First-principles data

## Sn(100) on N-ended Ta2N(0001) (ε-Fe2N structure)
r2SCAN+rVV10 results
work of separation: 0.93 J/m²
work of adhesion (at most twice the metal's surface energy): 0.93 J/m²
spacing: 2.03 Å